- Sr2N3H (I4_1md), element: N: r2SCAN, initial state alone site-averaged N 1s BE (initial-state approximation) 396.96 eV, initial-state ΔE_B of N 1s (max − min over sites) 2.50 eV